Computed values

Calculations on C3 Ge1 Si3 Sn3 in Cm, No. 8 with DFT-r2SCAN (remark: doubtful: the cell and its end members may not have kept one structure) yield an excess enthalpy over a mechanical mixture of Cm Sn3Si4C3 and Cm Sn3Ge4C3 of 32.55 meV per atom.